Sr2CuNpS5 in Cmc2_1, Mössbauer hyperfine parameters of 237Np / r²SCAN / Np isomer shift relative to NpAl2: -11 mm/s